Computed values

[r2SCAN+rVV10] OH-terminated anatase TiO2(001) (4.7 terminal OH nm⁻²), surface Ti atom (bonded to 5 O, and to C of the adsorbate; 1.5 Å below the adsorbate-free surface's top heavy atom) beside intact adsorbed 1,3-dimethylimidazol-2-ylidene, surface coverage 0.78 nm⁻² (remark: the real surface's full reconstruction is left out; at best metastable, as a reacted form is lower): shortest Ti–O bond = 1.83 Å, longest Ti-O bond distance = 2.12 Å, Ti–C bond length to the adsorbate = 2.29 Å